Computed values

Formula; Space group; Theory; Result; experiment
Pd3Al; Pm-3m; r2SCAN meta-GGA; "density 9.91 g/cm^3; ΔE vs. competing phases 50 meV atom⁻¹; cohesive energy E_c 4.57 eV per atom; Fermi-level density of states 0.74 per eV per atom"; -
Sc4Hf2C5; C2/m; DFT (PBEsol); "density 6.51 g/cm^3; ΔE vs. competing phases 68 meV atom⁻¹; Fermi-level density of states 0.24 per eV per atom"; -
Co2GaAl; Fm-3m; r2SCAN+rVV10; "density 7.80 g/cm^3; ΔE vs. competing phases 2 meV atom⁻¹; cohesive energy E_c 4.56 eV per atom; Fermi-level density of states 0.21 per eV per atom"; -
V7CH3Se14; P3, #143; r2SCAN+rVV10; "density 4.85 g/cm^3; ΔE vs. competing phases 43 meV atom⁻¹; cohesive energy E_c 4.20 eV per atom; Fermi-level density of states 0.26 per eV per atom"; -
Hf5Ru8In5; C2/m; r2SCAN meta-GGA; "density 11.75 g/cm^3; ΔE vs. competing phases 75 meV atom⁻¹; cohesive energy E_c 5.75 eV per atom; Fermi-level density of states 0.34 per eV per atom"; -
Mo2ScK2O8F; P42/m, #84; r2SCAN+U+rVV10; density 2.41 g/cm^3; -
Y2Te2O7; P2/c, #13; r2SCAN meta-GGA; "density 5.50 g/cm^3; ΔE vs. competing phases 73 meV atom⁻¹; cohesive energy E_c 5.34 eV per atom"; -
YTbSb2; P-3m1, #164; r2SCAN+rVV10; "density 6.68 g/cm^3; ΔE vs. competing phases 88 meV atom⁻¹; Fermi-level density of states 0.12 per eV per atom"; -
iron monoaluminide; Imma, #74; r2SCAN meta-GGA; "density 5.40 g/cm^3; cohesive energy E_c 4.37 eV per atom; Fermi-level density of states 0.409 per eV per atom"; FeAl (Pm-3m): density 5.56 g/cm³
dipotassium pentafluoroaluminate; P4/mmm, #123; r2SCAN meta-GGA; "density 2.59 g/cm^3; ΔE vs. competing phases 10 meV atom⁻¹; cohesive energy E_c 4.73 eV per atom"; K2AlF5 (K2AlF5-2, orthorhombic Pbcn): density 2.959 g/cm³ (single crystal, 293 K, X-ray density, single-crystal X-ray diffraction)
RbTaMoSe2S2; Pmm2; r2SCAN+rVV10; "density 5.80 g/cm^3; ΔE vs. competing phases -11 meV atom⁻¹; cohesive energy E_c 4.99 eV per atom"; -
SnCa2Ge3O9; P-1, #2; r2SCAN meta-GGA; "density 4.34 g/cm^3; ΔE vs. competing phases 35 meV atom⁻¹; cohesive energy E_c 5.20 eV per atom"; -
ZnNi; Cmcm, #63; r2SCAN meta-GGA; "density 8.66 g/cm^3; ΔE vs. competing phases 132 meV atom⁻¹; cohesive energy E_c 3.18 eV per atom; Fermi-level density of states 0.46 per eV per atom"; -
MgRu2S3; I4/mmm; r2SCAN meta-GGA; "density 4.60 g/cm^3; ΔE vs. competing phases 220 meV atom⁻¹; cohesive energy E_c 4.55 eV per atom; Fermi-level density of states 0.24 per eV per atom"; -
Ir4NdCsSi4; P4mm, #99; r2SCAN meta-GGA; "density 9.19 g/cm^3; ΔE vs. competing phases 141 meV atom⁻¹; Fermi-level density of states 0.44 per eV per atom"; -
Al4Sb3As; P-43m, #215; r2SCAN+rVV10; "density 4.14 g/cm^3; ΔE vs. competing phases 25 meV atom⁻¹; cohesive energy E_c 3.61 eV per atom"; -
CsTaWO6; P4122; r2SCAN meta-GGA; "density 7.03 g/cm^3; ΔE vs. competing phases -40 meV atom⁻¹; cohesive energy E_c 6.47 eV per atom"; -
Ti2GeSi3; Pmma, #51; r2SCAN meta-GGA; "density 4.77 g/cm^3; ΔE vs. competing phases 28 meV atom⁻¹; cohesive energy E_c 5.04 eV per atom; Fermi-level density of states 0.23 per eV per atom"; -
SnRb2F4; Pnma, #62; r2SCAN meta-GGA; "density 4.30 g/cm^3; ΔE vs. competing phases -9 meV atom⁻¹; cohesive energy E_c 3.94 eV per atom"; -
Zr3SeS; P4/nmm; r2SCAN+D4; "density 6.16 g/cm^3; Fermi-level density of states 0.342 per eV per atom"; -
Sc3CdB4Sb2; P-3m1; r2SCAN meta-GGA; "density 5.40 g/cm^3; cohesive energy E_c 4.91 eV per atom; Fermi-level density of states 0.518 per eV per atom"; -
K2CaSiO4; Pca21; r2SCAN meta-GGA; "density 2.69 g/cm^3; ΔE vs. competing phases 27 meV atom⁻¹; cohesive energy E_c 5.17 eV per atom"; -
NdTlSe2; R-3m, #166; HSE06+D3; "density 7.19 g/cm^3; ΔE vs. competing phases -3 meV atom⁻¹"; -
Th9Ni3O16; P-3m1, #164; r2SCAN meta-GGA; "density 10.02 g/cm^3; ΔE vs. competing phases 45 meV atom⁻¹; cohesive energy E_c 7.64 eV per atom; Fermi-level density of states 0.12 per eV per atom"; -
Hf2ZrO6; P42/mnm; r2SCAN meta-GGA; "density 7.93 g/cm^3; ΔE vs. competing phases 48 meV atom⁻¹; cohesive energy E_c 7.67 eV per atom"; -
ZnCdSeS; Pna21, #33; r2SCAN meta-GGA; "density 5.02 g/cm^3; ΔE vs. competing phases 28 meV atom⁻¹; cohesive energy E_c 2.85 eV per atom"; -
NbTaHfC3; C2/c, #15; r2SCAN meta-GGA; "density 11.69 g/cm^3; ΔE vs. competing phases 4 meV atom⁻¹; cohesive energy E_c 8.10 eV per atom; Fermi-level density of states 0.27 per eV per atom"; -
wurtzite BeO; P63mc; r2SCAN meta-GGA; "density 3.03 g/cm^3; ΔE vs. competing phases -2964 meV atom⁻¹; cohesive energy E_c 6.30 eV per atom"; density 3.025 g/cm³ (wurtzite, single crystal), cohesive energy 1183.1 kJ/mol (298 K, enthalpy of atomisation at 298.15 K)
Hg2Cu3Nb4; I4/mmm, #139; r2SCAN meta-GGA; "density 10.41 g/cm^3; cohesive energy E_c 4.06 eV per atom; Fermi-level density of states 0.951 per eV per atom"; -
CdTa36Si17C18; P-6m2, #187; r2SCAN meta-GGA; "density 12.24 g/cm^3; cohesive energy E_c 7.55 eV per atom; Fermi-level density of states 0.28 per eV per atom"; -
Lu2ScSi2; P4/mbm; r2SCAN meta-GGA; "density 7.19 g/cm^3; ΔE vs. competing phases 13 meV atom⁻¹; cohesive energy E_c 5.19 eV per atom; Fermi-level density of states 0.63 per eV per atom"; -
Be4SrBaN4; I4/mcm, #140; r2SCAN+rVV10; "density 4.17 g/cm^3; ΔE vs. competing phases 12 meV atom⁻¹; cohesive energy E_c 5.10 eV per atom"; -